Computed values

ordered MoS1.5Se0.5 (P2/m), 2D slab, layer count 2 | r2SCAN (remark: doubtful) | conduction-band effective mass: 0.77 mₑ
ordered Hf0.8Zr0.2S2 (C2/m) | LDA (remark: doubtful) | conduction-band effective mass: 0.54 mₑ
InAlGaN3 (indium aluminum gallium nitride) (Cc) | PBE | conduction-band effective mass: 0.19 mₑ
ordered Ga0.8Al0.2P0.4As0.6 (R3m) | PBE | conduction-band effective mass: 0.11 mₑ
GeCSi2O8 (P3) | PBEsol | conduction-band effective mass: 0.82 mₑ
Sn2PtSSe5 (Cm) | r2SCAN | conduction-band effective mass: 0.50 mₑ
Cs2Rb2WSeO6 (P3) | PBE (remark: doubtful) | conduction-band effective mass: 8.03 mₑ
CaZnHf2O4F4 (Cm) | PBE | conduction-band effective mass: 0.63 mₑ
ordered Al0.25Ga0.75Se0.25S0.75 (P3m1) | PBE+D3(BJ) | conduction-band effective mass: 0.51 mₑ
Al2HfO5 (aluminum hafnium oxide) (Cmcm) | mBJ (remark: doubtful) | conduction-band effective mass: 1.46 mₑ
ordered Mg0.5Zn0.5SiAs2 (I-4) | PBEsol+SOC (remark: doubtful) | conduction-band effective mass: 0.15 mₑ
Bi2Ge2O7 (Fd-3m) | rSCAN | conduction-band effective mass: 0.57 mₑ
AlIn2Ga3P6 (aluminum indium gallium phosphide) (Cm) | PBEsol (remark: doubtful) | conduction-band effective mass: 0.13 mₑ
InGa3Al2P6 (indium gallium aluminum phosphide) (P1) | PBE (remark: doubtful) | conduction-band effective mass: 0.15 mₑ
ordered SnS0.5Se1.5 (Pc), 2D slab, layer count 2 | r²SCAN+D3(BJ) (remark: doubtful) | conduction-band effective mass: 0.33 mₑ
ordered W0.5Mo0.5S1.5Se0.5 (Cm), 2D slab, layer number N = 1 | LDA (remark: doubtful) | conduction-band effective mass: 0.72 mₑ